Simulation summary

Q: What does HSE06 on r²SCAN geometries give for an O atom (bonded to 1 In and 2 Ga; 2.90 Å from the defect) at an O vacancy holding one H (charge -1; as H on metal; the missing O was bonded to 3 In and 1 Ga; nearest metals Ga at 1.9 Å, In at 2.6 Å, In at 2.7 Å, In at 3.1 Å and Ga at 3.2 Å) in reduced-density amorphous InGaZnO<sub>4</sub> (ρ = 5.53 g cm⁻³) (remark: such values missed their lab check; a learned potential made the glass; metals trap two of the electrons, and in HSE06 such forms are almost never as stable as charge +1; includes a lasting rearrangement of the glass)?
A: The ¹⁷O C_Q is 4.29 MHz.